First-principles data

compound; space group; case; method; remark; result
Al1 Ni3; Pm-3m, No. 221; I_i, I on the Al site with the host atom pushed off it, p(HI) = p(H2) = 1 bar, assuming no compound formation; r²SCAN+rVV10 on rescaled r²SCAN geometries; "not checked against measurements; run without spin, though r2SCAN would give the crystal moments; the lowest interstitial has a host atom off its site, which may take a high barrier to reach; in the undisturbed crystal it would dissolve less, bind to vacancies much more strongly and perhaps move faster; the small cell strains the interstitial, raising its energy"; "log10 of the iodine solubility (atoms per host atom) at 100 °C -91.6; log10 of the iodine solubility (atoms per host atom) at 400 °C -52.5; log10 of the iodine solubility (atoms per host atom) at 800 °C -34.3"
3C-SiC; -; B_Si-V_Si pair, 3C polytype, charge -1, spin 1, about Cs symmetry, nucleus: Si with 4 C at 1.85 to 1.90 Å, 3.72 Å from the atom with the most spin, mean of 4 alike; PBEsol on HSE06 geometries; "the ground state is unsure; may be spin-contaminated; the isotropic part lacks core polarization"; "A_iso(²⁹Si) 10.0 MHz; silicon-29 dipolar hyperfine coupling constant (A∥ − A_iso)/2 0.13 MHz"
one Cl atom on free-standing graphene with a single C vacancy whose 3 rim atoms are replaced by N; -; where the atom lands; r²SCAN+rVV10; -; "frozen-sheet ν̃_harm of the highest guest mode 263 1/cm; 2nd highest guest harmonic frequency in the rigid-sheet approximation 136 1/cm; 3rd highest guest harmonic frequency in the rigid-membrane approximation 131 1/cm"
F-43m ZnTe containing 2.8×10²⁰ cm⁻³ of Br_Te defects (1.56% of Te sites); -; regular array of uncharged dopant atoms, r2SCAN+rVV10-optimized cell of the undoped host, spin-orbit effects omitted; r2SCAN; "not checked against measurements; the sampled k-points may miss some valleys"; Fermi level position above the CBM (pristine host, same electron density, compensating jellium) 0.485 eV
a-SiO2 at a surface coverage of 4.1 OH/nm²; -; "reaction O-H* + O-Ta(NtBu)(NMe2)2* → (O)2Ta(NtBu)(NMe2)* + HNMe2 (later ligand exchange; following O-H* + Ta(NtBu)(NMe2)3 → O-Ta(NtBu)(NMe2)2* + HNMe2; the grafted Ta is bonded to one O of the surface), 1.45 nm² supercell"; HSE06-D3(BJ)//r²SCAN+rVV10; one patch of a glass that a learned potential made; "calculated electronic gap of the thin slab model with its surface states prior to the reaction step 5.12 eV; E_HOMO − E_vac of the slab before the reaction step -6.18 eV; E_LUMO of the slab vs. vacuum (before the step) -1.06 eV; calculated E_gap (thin slab, incl. surface states, TS) 5.22 eV"
gold diffusing through bulk iridium; -; -; PBEsol; the same calculation in r2SCAN missed its lab check; E_a (diffusion, incl. any defect formation) 4.34 eV
a parallel bilayer of MgCl2 on GaS with its upper layer shifted 7/12 of the cell's long diagonal from AbbA AbC stacking; -; sites lettered from the bottom, anions in capitals, strained to a common lattice, AbbA BcA is at 1/3; r²SCAN+rVV10; not checked against measurements; "E − E(AbbA BcA) 6.57 meV per unit cell; d_int (distance between the layers' facing atomic planes) 3.237 Å; change in electrostatic potential from the bottom vacuum to the top vacuum 84.6 mV"
reaction Rh(cyclo[CH2CHCHCHCHCH])(EtCp)* → Rh(EtCp)* + cyclo[CH2CHCHCHCHCH]* on Rh(111); -; -; harmonic transition-state theory on optB88-vdW//rev-vdW-DF2; "the same calculation in rev-vdW-DF2 missed its lab check on barriers; an adsorbate's ring lies on the surface, and has nearly left its metal; an earlier saddle may be higher"; "log10 k_f(200 °C) in s⁻¹ 6.5; log10 k_f(300 °C) in s⁻¹ 7.6; log10 k_f(400 °C) in s⁻¹ 8.4"